First-principles data

α-Al2O3 in R-3c, Ga on Al's site next to Mg on Al's site, charge +1, spin 1, about C1 symmetry, nucleus: O with 3 Al at 1.83 to 1.92 Å and 1 Mg at 1.96 Å, 4.24 Å from the atom with the most spin by DD-PBE0 on HSE06 geometries → isotropic ¹⁷O hyperfine coupling a -5.92 MHz, axial ¹⁷O hyperfine coupling b (A∥ = a + 2b) -6.93 MHz, net spin on the atom (in its Voronoi cell) 0.075 electrons
baddeleyite-type hafnium oxide, Vac_Hf-S_O complex, charge -1, spin 1/2, on the O site with 3 Hf at a mean 2.08 Å, about C1 symmetry, nucleus: O with 3 Hf at 2.03 to 2.18 Å, 5.01 Å from the atom with the most spin by HSE06 hybrid DFT (remark: this charge is never the stable one) → isotropic ¹⁷O hyperfine coupling a -2.50 MHz, axial ¹⁷O hyperfine coupling b (A∥ = a + 2b) -1.58 MHz, net spin on the atom (in its Voronoi cell) 0.009 electrons, net p spin on the atom (in its PAW sphere) 0.007 electrons
HfZrO4 in Pc, Sc on Hf's site, polar orthorhombic phase, Hf and Zr in alternate (001) planes, charge +1, spin 1, about C1 symmetry, nucleus: O with 2 Hf at 2.02 to 2.23 Å and 1 Zr at 2.17 Å, 2.56 Å from the atom with the most spin by r2SCAN on HSE06 geometries (remark: a lower, rearranged state exists; in a test radical the isotropic part was over 25% off the all-electron value) → isotropic ¹⁷O hyperfine coupling a -10.3 MHz, axial ¹⁷O hyperfine coupling b (A∥ = a + 2b) -9.67 MHz
baddeleyite (zirconia), vanadium dopant on a zirconium site, charge -2, spin 3/2, about C1 symmetry, nucleus: O with 3 Zr at 2.11 to 2.21 Å and 1 V at 2.21 Å, 2.21 Å from the atom with the most spin by DD-PBE0 on HSE06 geometries → isotropic ¹⁷O hyperfine coupling a 1.59 MHz, axial ¹⁷O hyperfine coupling b (A∥ = a + 2b) 0.31 MHz, quadrupole coupling eQVzz/h of ¹⁷O -0.87 MHz, net spin on the atom (in its Voronoi cell) 0.031 electrons